1. NaGeBiTe$_3$ (P3m1), +2% [0001] uniaxial strain: DD-r2SCANH calculated energy gap 1.41 eV